First-principles data

1. pristine TiN(100) against an amorphous Al2O3 surface carrying 7.2 OH groups per nm², initial uptake of bis(ethylbenzene)molybdenum after the inhibitor 3-hexyne (100 Pa; a full layer wherever it stays), partial pressure of the precursor: 10 Pa: transition-state theory on rev-vdW-DF2//r2SCAN+rVV10 (no better than guessing on published processes) (remark: this method missed its lab check on sticking probabilities; first steps on ideal surfaces, not a film's selectivity; one patch of a glass that a learned potential made; the slab has a lower form; this approach missed its lab check on selectivity; uptake on Al2O3 may be too low; uptake on TiN(100) may be too low) log10 of the uptake rate on TiN(100) over that on Al2O3 at 150 °C 5.6